Calculated properties

Mg on C's site next to a vacancy of C in C (Fd-3m) (net spin 1 μB at charge +1 and 0 μB at charge 0) was studied in DD-r2SCAN (remark: the spin is unsure; may be a broken-symmetry spin state; such values missed their lab check), where its vertical emission energy if radiative (electron capture at charge +1) equals 5.00 eV, its vertical photoionization energy (electron release from charge 0) equals 5.26 eV, its vertical emission energy if radiative (hole capture at charge 0) equals 0.32 eV and its vertical photoionization energy (hole release from charge +1) equals 0.58 eV.

The C-N pair (C_Si–N_i) in diamond cubic silicon (Fd-3m) (spin-polarized, total moment 0 μB at charge state +1 and 1 μB at charge state 0) was studied in DFT-HSE06 (remark: such energies were too low in their lab check), where its vertical emission energy if radiative (electron capture at charge +1) equals 0.54 eV, its vertical photoionization energy (electron release from charge 0) equals 0.95 eV, its vertical emission energy if radiative (hole capture at charge 0) equals 0.19 eV and its vertical photoionization energy (hole release from charge +1) equals 0.60 eV.